Simulation summary

NaNb2O4(AsO4) [P2_1/c] was studied in r²SCAN, where its Debye mean of the sound speeds equals 3.33 km/s, its highest sound speed in any direction equals 6.40 km/s, its lowest sound speed in any direction equals 2.36 km/s, its acoustic impedance of a polycrystal equals 23.5 MRayl and its least lattice thermal conductivity at 300 K by Cahill's model equals 1.02 W/(m K).
InGa2N3 [Cmc2_1] was studied in r²SCAN, where its Debye mean of the sound speeds equals 4.15 km/s, its highest sound speed in any direction equals 7.06 km/s, its lowest sound speed in any direction equals 3.48 km/s, its acoustic impedance of a polycrystal equals 43.9 MRayl and its least lattice thermal conductivity at 300 K by Cahill's model equals 1.20 W/(m K).
Within r²SCAN, orthorhombic perovskite bismuth indate [Pna2_1] is found to have a Debye mean of the sound speeds of 2.61 km/s, a highest sound speed in any direction of 4.81 km/s, a lowest sound speed in any direction of 1.81 km/s, an acoustic impedance of a polycrystal of 38.5 MRayl and a least lattice thermal conductivity at 300 K by Cahill's model of 0.80 W/(m K).
BaNdAl3O7 [Cmm2] was studied in r²SCAN, where its Debye mean of the sound speeds equals 3.84 km/s, its highest sound speed in any direction equals 7.20 km/s, its lowest sound speed in any direction equals 2.72 km/s, its acoustic impedance of a polycrystal equals 30.0 MRayl and its least lattice thermal conductivity at 300 K by Cahill's model equals 1.08 W/(m K).
Within r²SCAN, YbTe [Fm-3m] is found to have a Debye mean of the sound speeds of 2.13 km/s, a highest sound speed in any direction of 3.69 km/s, a lowest sound speed in any direction of 1.65 km/s, an acoustic impedance of a polycrystal of 26.0 MRayl and a least lattice thermal conductivity at 300 K by Cahill's model of 0.39 W/(m K).
Within r²SCAN, TlMoO2(PO4) [Fddd] is found to have a Debye mean of the sound speeds of 2.24 km/s, a highest sound speed in any direction of 4.59 km/s, a lowest sound speed in any direction of 1.59 km/s, an acoustic impedance of a polycrystal of 19.9 MRayl and a least lattice thermal conductivity at 300 K by Cahill's model of 0.68 W/(m K).
Within r²SCAN, chalcopyrite zinc tin phosphide [I-42d] is found to have a Debye mean of the sound speeds of 3.41 km/s, a highest sound speed in any direction of 5.71 km/s, a lowest sound speed in any direction of 2.53 km/s, an acoustic impedance of a polycrystal of 24.2 MRayl and a least lattice thermal conductivity at 300 K by Cahill's model of 0.74 W/(m K).
Within r2SCAN+D3, SbSeI (antimony selenoiodide) [Pnma] is found to have a Debye mean of the sound speeds of 1.47 km/s, a highest sound speed in any direction of 3.19 km/s, a lowest sound speed in any direction of 1.03 km/s, an acoustic impedance of a polycrystal of 13.7 MRayl and a least lattice thermal conductivity at 300 K by Cahill's model of 0.28 W/(m K).
Within r²SCAN, Ruddlesden-Popper Ba2SnO4 [I4/mmm] is found to have a Debye mean of the sound speeds of 3.24 km/s, a highest sound speed in any direction of 5.47 km/s, a lowest sound speed in any direction of 2.57 km/s, an acoustic impedance of a polycrystal of 34.9 MRayl and a least lattice thermal conductivity at 300 K by Cahill's model of 0.86 W/(m K).
Ti2VO5 [C2/c] was studied in r2SCAN+U, where its Debye mean of the sound speeds equals 4.92 km/s, its highest sound speed in any direction equals 8.82 km/s, its lowest sound speed in any direction equals 3.90 km/s, its acoustic impedance of a polycrystal equals 36.5 MRayl and its least lattice thermal conductivity at 300 K by Cahill's model equals 1.44 W/(m K).
TiSn2O6 [P42/mnm] was studied in r2SCAN+U+rVV10, where its Debye mean of the sound speeds equals 4.50 km/s, its highest sound speed in any direction equals 8.58 km/s, its lowest sound speed in any direction equals 2.60 km/s, its acoustic impedance of a polycrystal equals 47.1 MRayl and its least lattice thermal conductivity at 300 K by Cahill's model equals 1.34 W/(m K).
α-alumina [R-3c] was studied in r²SCAN, where its Debye mean of the sound speeds equals 7.11 km/s, its highest sound speed in any direction equals 11.31 km/s, its lowest sound speed in any direction equals 5.83 km/s, its acoustic impedance of a polycrystal equals 43.6 MRayl and its least lattice thermal conductivity at 300 K by Cahill's model equals 1.80 W/(m K).
Within r²SCAN, Cd4MnTe5 [I-4] is found to have a Debye mean of the sound speeds of 1.76 km/s, a highest sound speed in any direction of 3.46 km/s, a lowest sound speed in any direction of 1.23 km/s, an acoustic impedance of a polycrystal of 18.0 MRayl and a least lattice thermal conductivity at 300 K by Cahill's model of 0.33 W/(m K).
Within r²SCAN, Nd2Si2O7 [C2/m] is found to have a Debye mean of the sound speeds of 3.03 km/s, a highest sound speed in any direction of 7.98 km/s, a lowest sound speed in any direction of 1.19 km/s, an acoustic impedance of a polycrystal of 29.9 MRayl and a least lattice thermal conductivity at 300 K by Cahill's model of 0.97 W/(m K).
Within r²SCAN, Mg3MoN4 [Pmn21] is found to have a Debye mean of the sound speeds of 4.49 km/s, a highest sound speed in any direction of 7.85 km/s, a lowest sound speed in any direction of 3.58 km/s, an acoustic impedance of a polycrystal of 27.5 MRayl and a least lattice thermal conductivity at 300 K by Cahill's model of 1.26 W/(m K).
Hf(CN2)2 (hafnium carbodiimide) [Pbcn] was studied in r²SCAN, where its Debye mean of the sound speeds equals 2.39 km/s, its highest sound speed in any direction equals 8.17 km/s, its lowest sound speed in any direction equals 0.98 km/s, its acoustic impedance of a polycrystal equals 17.9 MRayl and its least lattice thermal conductivity at 300 K by Cahill's model equals 0.74 W/(m K).